First-principles data

[DFT (r2SCAN)] Sc3MgAl12 (space group P4/mmm): shear modulus = 64.5 GPa, Young's modulus = 156 GPa, Poisson ratio = 0.21, density = 2.93 g/cm³, hydrostatic bulk modulus = 88.9 GPa, universal anisotropy index = 0.01
[DFT (r2SCAN)] Ta2FeB2 (space group Cmmm): nearest neighbours (B–B) = 1.81 Å, nearest neighbours (Fe–B) = 2.36 Å, nearest neighbours (Ta–B) = 2.38 Å
[DFT (r2SCAN)] BaCa2Ag3 (space group P4/mmm): calculated band gap = 0.00 eV
[DFT (r2SCAN)] NaBa3NbO6 (space group R-3c): quadrupole coupling size (Ba) = 70.8 MHz, highest NQR line (Ba) = 37.4 MHz, field gradient Vzz (Nb) = -0.171 ×10²¹ V/m², field gradient's asymmetry (Nb) = 0.00, quadrupole coupling size (Nb) = 1.33 MHz, highest NQR line (Nb) = 0.221 MHz
[r2SCAN+rVV10] K3Np2PuSe6 (space group C2/m): effective density of valence states at 300 K = 2.9e+20 per cm³, distance to the next valence band of its spin = 0.04 eV, distance to the valence top of the other spin = 1.59 eV
[DFT (r2SCAN)] AlB2-type ThSi2: permittivity at 633 nm (ε1) = -16, permittivity at 633 nm (ε2) = 19
[DFT (r2SCAN)] Y3Ag2Ga (space group P-3m1): states at the Fermi level per eV per atom of its element (Y 4d) = 0.97, states at the Fermi level per eV per atom of its element (Ag 4d) = 0.060, states at the Fermi level per eV per atom of its element (Ga 4s) = 0.027, states at the Fermi level per eV per atom of its element (Ga 4p) = 0.34
[DFT (r2SCAN)] Ba8Pd2PtIn (space group P2/m): calculated band gap with spin-orbit coupling = 0.00 eV
[DFT (r2SCAN)] La3PdSi2 (space group Pnma): volume = 27.0 Å³/atom
[r2SCAN+rVV10] AgNTe2 (space group Cmmm): bulk modulus = 13 GPa
[DFT (r2SCAN)] Cs3Y(PO4)2 (space group P21): energy above hull = 0.0 meV/atom, cohesive energy = 5.34 eV/atom, density = 4.19 g/cm³
[r2SCAN+U] YFeO3 (space group C2/m): magnetic moment = 0.00 μB/atom
[DFT (r2SCAN)] MgFePd2 (space group P4/mmm): mean Bader charge (Mg) = 1.57 e, mean Bader charge (Fe) = 0.71 e, mean Bader charge (Pd) = -1.14 e
[DFT (r2SCAN)] ErCo4B4 (space group P42/nmc) (remark: 4f moments left out): log moment slope with log volume = 2.51, hydrostatic bulk modulus = 240 GPa
[r2SCAN+rVV10] LiSn(NH2)3 (space group P21/c): mean Bader charge (Li) = 0.89 e, mean Bader charge (Sn) = 1.13 e, mean Bader charge (N) = -1.36 e, mean Bader charge (H) = 0.35 e
[DFT (r2SCAN)] Ca3Co2Ga3 (space group C2/m): states at the Fermi level per eV per atom of its element (Ca 3d) = 0.22, states at the Fermi level per eV per atom of its element (Co 3d) = 0.63, states at the Fermi level per eV per atom of its element (Ga 4s) = 0.033, states at the Fermi level per eV per atom of its element (Ga 4p) = 0.42